First-principles data

[r2SCAN+rVV10] Mn adatom at a close-packed Cu(100) step (remark: this method missed its lab check on barriers): hopping barrier on the upper terrace = 0.430 eV, hopping barrier along the step's foot = 0.288 eV, barrier for descending the step by a hop, from its upper edge = 0.705 eV, Ehrlich-Schwoebel barrier by a hop (descent saddle less terrace saddle) = 0.400 eV, barrier for descending the step by exchange, from its upper edge = 0.565 eV, Ehrlich-Schwoebel barrier by exchange (descent saddle less terrace saddle) = 0.259 eV
[RPBE] lone rhodium adatom at a close-packed Rh(100) step (remark: the same calculation in r2SCAN+rVV10 missed its lab check on barriers): hopping barrier on the upper terrace = 0.913 eV, hopping barrier along the step's foot = 0.691 eV, barrier for descending the step by a hop, from its upper edge = 1.200 eV, Ehrlich-Schwoebel barrier by a hop (descent saddle less terrace saddle) = 0.348 eV, barrier for descending the step by exchange, from its upper edge = 1.019 eV, Ehrlich-Schwoebel barrier by exchange (descent saddle less terrace saddle) = 0.167 eV
[RPBE] isolated Ti adatom at the A step of stepped Ru(0001) (square microfacet) (remark: the same calculation in r2SCAN+rVV10 missed its lab check on barriers): hopping barrier on the upper terrace = 0.324 eV, hopping barrier along the step's foot = 0.601 eV, barrier for descending the step by a hop, from its upper edge = 0.585 eV, Ehrlich-Schwoebel barrier by a hop (descent saddle less terrace saddle) = 0.617 eV, barrier for descending the step by exchange, from its upper edge = 0.330 eV, Ehrlich-Schwoebel barrier by exchange (descent saddle less terrace saddle) = 0.363 eV